First-principles data

SnP (I4mm); r²SCAN; formation energy: -0.01 eV per atom
K2NbO3Cl (I4mm); r²SCAN; crystal density: 3.15 g cm⁻³; energy relative to competing phases: 74 meV atom⁻¹; E_coh: 5.11 eV per atom